Calculations on a single Ag adatom on hydroxylated monoclinic HfO2(-111), with 2.3 terminal OH and 2.3 bridging OH per nm² (not reacted with the substrate) with r²SCAN+rVV10 (remark: this method missed its lab check) yield a binding energy against the free atom (positive if bound) of 0.87 eV.
With rev-vdW-DF2, we obtain for a single Mo atom adsorbed on clean InP(110) (surface reaction allowed) (remark: the same calculation in r2SCAN+rVV10 missed its lab check; an atom lies within the surface; it reacts with the surface, and a lower structure may well be missing) a binding energy against the free atom (positive if bound) of 4.89 eV.